Calculated properties

Task: estimate the HSE06 result for substitutional zinc (Zn_Hf) near the interface in an amorphous HfO2-on-In3GaZn2O8 stack, both layers amorphous (1.7 Å into the amorphous HfO2 from interface 2, at a site bonded to 6 O) (remark: one site in one model; a metastable level; not converged with the cell's size; this method missed its lab check; includes rebonding).
Answer: charge transition level above the a-In3GaZn2O8 VBM for -1 → -2, at the fixed geometry of the initial charge state 2.99 eV, ionic relaxation energy in charge state -2 after a vertical transition from charge state -1 1.61 eV and mass-weighted displacement ΔQ between charge states -1 and -2 14.8 amu^½ Å